Crystal	Symmetry	Theory	Result
Ti2Ir2Sn	P4/mbm	DFT-r2SCAN	magnitude of e²qQ/h at the Ir site 214 MHz; position of the highest-frequency peak in the iridium NQR spectrum 114 MHz
Rb4AuO4	I4/m	DFT-r2SCAN	magnitude of e²qQ/h at the Au site 96.5 MHz; position of the highest-frequency peak in the gold NQR spectrum 48.3 MHz
tetragonal NiIrGaAl	P4mm, No. 99	DFT-r2SCAN	magnitude of e²qQ/h at the Ir site 42.6 MHz; position of the highest-frequency peak in the iridium NQR spectrum 21.3 MHz
monoclinic Sr3NiAu	C2/m, No. 12	DFT-r2SCAN	magnitude of e²qQ/h at the Au site 76.1 MHz; position of the highest-frequency peak in the gold NQR spectrum 38.5 MHz